DFT results

Compound  Space group  Functional  Calculated bandgap [eV]  experiment
Ag2GeF7  C2/c  r²SCAN  0.63  -
NiPt3  Pmm2  HSE  0.00  -
SrCuGaGe2  I-4m2  r²SCAN  0.00  -
AcRuO4Cl  C2/m  HSE  2.35  -
FeCo2Ni  Cmme  r²SCAN  0.00  -
CsHS2O7  P-1  HSE  7.50  -
SrCuSbOSe2  P21/m  HSE  1.86  -
MnSn3(PO4)4  Pm  r2SCAN+U  1.40  -
Na2Y2NpS6  C2/m  r2SCAN+rVV10  1.52  -
AgCoPdO4  Imma  HSE  1.44  -
chalcopyrite In0.5Ga0.5P  -  HSE  1.97  In0.5Ga0.5P (phase not stated): band gap 1.8 eV
Tl3BiO3  P21/m  HSE  1.58  -
Ta2Ir2InSb  I-42d  HSE  1.40  -
Sr(BH4)2  Pbcn  HSE  7.11  -
CsCuCrCl6  C2  HSE  2.87  -
C16H16NO2Ru  P-1  r2SCAN+rVV10  2.64  -